formula & case & functional & remark & change in ionisation energy from the bare film (from the bulk band edge, mean of both faces) [eV] \\
\hline
freestanding (-111)-oriented monoclinic HfO$_{2}$ (P21/c) thin film with a thickness of 5 cation layers & double-sided H$_{2}$O adsorption, 2 per side per 44 Å² cell & one-shot HSE06 on r2SCAN+rVV10 orbitals and geometries & not checked against measurements; sensitive to the arrangement of H & -0.74 \\